{"compound": "Si32C16O48H32 supercell representing OSG (SiCOH) with one CH2 bridge per three oxygen bridges", "system": "reaction Si-C + HBr → Si-Br + H-C of one molecule with one Si-C bond, at one 1.84 Å bond picked as typical, with the attacked Si bonded to 3 O and 1 C, and the leaving C to 2 H and 2 Si at angles of 110°, 110° and 110° to the bond", "method": "r2SCAN+rVV10", "remark": "this method missed its lab check on reaction energies; the glass is a bond-switching model", "Gibbs free energy of reaction at 25 °C with each gas at 1 bar [eV]": 0.99, "Gibbs free energy of reaction at 400 °C with each gas at 1 bar [eV]": 1.55, "Gibbs free energy of reaction at 900 °C with each gas at 1 bar [eV]": 2.27}
{"compound": "non-crystalline Ta3N5", "system": "reaction Ta-N + NH3 → Ta-NH2 + H-N of one molecule with one Ta-N bond, at one 2.04 Å bond picked as typical, with the attacked Ta bonded to 6 N, and the leaving N to 4 Ta at angles of 99°, 112° and 127° to the bond", "method": "r2SCAN+rVV10", "remark": "this method missed its lab check on reaction energies; a learned potential made the glass; other bonds change too; the search is unsure in glasses with a metal; the attacked bond doesn't fully break", "Gibbs free energy of reaction at 25 °C with each gas at 1 bar [eV]": 1.72, "Gibbs free energy of reaction at 400 °C with each gas at 1 bar [eV]": 2.39, "Gibbs free energy of reaction at 900 °C with each gas at 1 bar [eV]": 3.24}
{"compound": "non-crystalline GeS2", "system": "reaction Ge-S + HBr → Ge-Br + H-S of one molecule with one Ge-S bond, at one 2.21 Å bond picked for a low transition state, with the attacked Ge bonded to 4 S, and the leaving S to 2 Ge at an angle of 99° to the bond", "method": "r2SCAN+rVV10", "remark": "this method missed its lab check on reaction energies; a learned potential made the glass; the attacked bond doesn't fully break", "Gibbs free energy of reaction at 25 °C with each gas at 1 bar [eV]": 0.29, "Gibbs free energy of reaction at 400 °C with each gas at 1 bar [eV]": 0.82, "Gibbs free energy of reaction at 900 °C with each gas at 1 bar [eV]": 1.49}
{"compound": "non-crystalline GeSe2", "system": "reaction Ge-Se + H2O → Ge-OH + H-Se of one molecule with one Ge-Se bond, at one 2.4 Å bond picked for a low product, with the attacked Ge bonded to 4 Se, and the leaving Se to 1 Se and 1 Ge at an angle of 108° to the bond", "method": "r2SCAN+rVV10", "remark": "this method missed its lab check on reaction energies; a learned potential made the glass", "Gibbs free energy of reaction at 25 °C with each gas at 1 bar [eV]": 0.13, "Gibbs free energy of reaction at 400 °C with each gas at 1 bar [eV]": 0.69, "Gibbs free energy of reaction at 900 °C with each gas at 1 bar [eV]": 1.37}
{"compound": "borosilicate glass with a 4:15 molar ratio of boron to silicon (model composition Si30B8O72)", "system": "reaction Si-O + H2 → Si-H + H-O of one molecule with one Si-O bond, at one 1.63 Å bond picked as typical, with the attacked Si bonded to 4 O, and the leaving O to 2 Si at an angle of 124° to the bond", "method": "r2SCAN+rVV10", "remark": "this method missed its lab check on reaction energies; the glass is a bond-switching model", "Gibbs free energy of reaction at 25 °C with each gas at 1 bar [eV]": 1.89, "Gibbs free energy of reaction at 400 °C with each gas at 1 bar [eV]": 2.31, "Gibbs free energy of reaction at 900 °C with each gas at 1 bar [eV]": 2.86}